DFT results

## ZnAlAsS in R3m
Boltzmann equation in r²SCAN results
ratio of the best direction's lattice thermal conductivity to the worst's at 300 K by the Boltzmann equation in r2SCAN: 1.00
lattice thermal conductivity in its worst direction at 300 K by the Boltzmann equation in r2SCAN: 17.53 W/(m K)
mean width of the phonons, as a share of their frequency, in r2SCAN at 300 K: 1.0 %
mean lattice thermal conductivity at 300 K by the Boltzmann equation in r2SCAN: 17.55 W/(m K)

## PdSiSe in Pca21
r²SCAN with the gap of HSE06, with independent particles results
film's extinction coefficient k at 248 nm: 2.17
film's refractive index n at 248 nm: 1.63

## tolovkite (IrSbS) in P213, (100) surface
DFT (r2SCAN) results
surface energy: 1.2 J/m²

## Sr6NiIn2 in P-62m
DFT (PBEsol) results
formation energy: -0.2 eV per atom